First-principles data

formula  symmetry  case  functional  remark  result
In4GaAlN6  P3  neutral In vacancy (site 1 of 2), 36-atom cell  DFT (r2SCAN)  -  M$_{tot}$ per cell 3 μ_B; largest single-site spin moment (m$_{max}$) 0.657 μ_B
Ba2TlNbO6  C2/m  P substituting for O (4-fold site), 1 in 24  DFT-LDA  -  M$_{tot}$ per cell 1 μ_B; largest single-site spin moment (m$_{max}$) 0.682 μ_B
double perovskite La$_{2}$FeCoO$_{6}$  R$\bar{3}$  point defect Sn$_{\mathrm{Co}}$, sublattice concentration 1/4  hybrid DFT (HSE06)  doubtful  M$_{tot}$ per cell 19 μ_B
Mg$_{3}$MnN$_{3}$  P3  point defect Mn$_{\mathrm{Mg}}^{0}$, 42-atom supercell  DFT (r2SCAN)  -  M$_{tot}$ per cell 5 μ_B; largest single-site spin moment (m$_{max}$) 3.915 μ_B
La3AgSnS7  P63  Cl substituting for S (site 2 of 3), 1 in 14  DFT (r2SCAN)  -  M$_{tot}$ per cell 1 μ_B; largest single-site spin moment (m$_{max}$) 0.201 μ_B
W$_{4}$MoS$_{6}$Te$_{4}$  -  point defect Br$_{\mathrm{S}}$ (site 2 of 6) in a sheet, sublattice concentration 1/18  r²SCAN+D3(BJ)-ATM  doubtful: the run may have ended in a false, metastable or unconverged electronic or spin state  M$_{tot}$ per cell 0.000 μ_B; largest single-site spin moment (m$_{max}$) 0.000 μ_B
Ru$_{2}$Rh$_{3}$CoAl$_{6}$  I4/mmm  point defect Ru$_{\mathrm{Al}}^{0}$ (next to 4 Rh and 4 Ru), 24-atom supercell  DFT (PBEsol)  doubtful  M$_{tot}$ per cell 1.62 μ_B
RaCuB$_{2}$O$_{5}$  C2  point defect Al$_{\mathrm{Cu}}$, Al doping level: 20%  hybrid DFT (HSE06)  -  M$_{tot}$ per cell 3 μ_B; largest single-site spin moment (m$_{max}$) 0.753 μ_B
H$_{8}$CdCuO$_{4}$Cl$_{4}$  P$\bar{1}$  point defect V$_{\mathrm{H}}^{0}$ (site 3 of 4), 36-atom supercell  DFT (r2SCAN)  -  M$_{tot}$ per cell 1 μ_B; largest single-site spin moment (m$_{max}$) 0.630 μ_B
MgIn$_{2}$SnO$_{6}$  R3  point defect V$_{\mathrm{Mg}}^{0}$, 40-atom supercell  DFT (PBEsol)  -  M$_{tot}$ per cell 2 μ_B; largest single-site spin moment (m$_{max}$) 0.260 μ_B
NaSrLaF$_{6}$  P3  point defect V$_{\mathrm{F}}^{0}$ (next to 8 F, 2 La, 1 Na and 1 Sr), 27-atom supercell  PBEsol+D3(BJ)  -  M$_{tot}$ per cell 1 μ_B; largest single-site spin moment (m$_{max}$) 0.194 μ_B
scheelite-type hafnium germanate  -  point defect Re$_{\mathrm{Hf}}$, sublattice concentration 1/10  vdW-DF  -  M$_{tot}$ per cell 1 μ_B; largest single-site spin moment (m$_{max}$) 0.732 μ_B
KNCO  R3m  Si substituting for N, 1 in 16  HSE12  -  M$_{tot}$ per cell 1 μ_B; largest single-site spin moment (m$_{max}$) 0.179 μ_B
CuBiO$_{2}$  P$\bar{1}$  point defect Ni$_{\mathrm{Cu}}$ (site 2 of 2), sublattice concentration 1/6  GAM  -  M$_{tot}$ per cell 1 μ_B; largest single-site spin moment (m$_{max}$) 0.889 μ_B
Sc$_{2}$V$_{2}$O$_{7}$  C2/m  point defect S$_{\mathrm{O}}$ (2-fold site), S doping level: 14.3%  OFR2  -  M$_{tot}$ per cell 2 μ_B; largest single-site spin moment (m$_{max}$) 0.971 μ_B
Ba$_{3}$TiFe$_{2}$O$_{9}$  P$\bar{3}$m1  point defect V$_{\mathrm{Fe}}^{0}$, 30-atom supercell  DFT (r2SCAN)  -  M$_{tot}$ per cell 10 μ_B; largest single-site spin moment (m$_{max}$) 2.524 μ_B